Simulation summary

Ni4NaO8 in C2/m was studied in r2SCAN+DMFT at 600 K, where its magnetic-ion contribution to the states at the poorer edge of the DMFT gap (0 if there is no gap or a wide band sets it) equals 12 %. Within DFT (r2SCAN), the (001) face of MoV in Imma is found to have a surface energy γ of 2.90 J m⁻². VCrF7 in P-1 was studied in r2SCAN+U+rVV10, where its volume equals 11.8 A^3/atom. Ga2InHf in I4/mmm was studied in DFT (r2SCAN), where its density equals 9.62 g/cc, its cohesive energy of the solid equals 3.85 eV atom⁻¹ and its total density of states (TDOS) at E_F equals 0.304 per eV per atom. Within r2SCAN+rVV10, Cu3Si2Bi3 in P-31m is found to have an E_f of 0.34 eV atom⁻¹. BiMn2Sb in P-6m2 was studied in DFT (r2SCAN), where its volume equals 23.0 A^3/atom. In2Te3 in Cc (gap: G0W0, wavelength: 589, thickness: 500) was studied in G0W0@r2SCAN, where its calculated G0W0 band gap used for the scissor correction of the spectrum equals 1.50 eV. Experimentally, In2Te3 (defect zincblende, F-43m) has a band gap of 1.12 eV. Within DFT (r2SCAN), the (031) face of AlAu5Li2 in Pbam is found to have a surface energy γ of 0.93 J m⁻². MoCaO3 in Cmcm was studied in r2SCAN+U, where its K_0 equals 112 GPa. Within DFT (r2SCAN), RuAl2MgO6 in R-3 is found to have an E_f of -2.52 eV atom⁻¹. Within r2SCAN+rVV10, Ni3Hf3As4 in I-43d is found to have an E_f of -0.89 eV atom⁻¹. Cu2SnO5 in P1 was studied in r2SCAN+rVV10, where its E_f equals -1.03 eV atom⁻¹. Sc2YNdO6 in R3 was studied in DFT (r2SCAN), where its E_f equals -3.79 eV atom⁻¹. Within DFT (r2SCAN), ordered Ga0.5Al1.5O3 in Cm is found to have a density of 4.26 g/cc, an energy above the lowest-energy combination of other phases of 17 meV per atom and a cohesive energy of the solid of 6.05 eV atom⁻¹. tetragonal MoO2 was studied in hybrid DFT (HSE06), where its calculated bandgap equals 0.27 eV. Within r2SCAN+U, Cr2O5B in C2/c is found to have a calculated bandgap of 0.00 eV.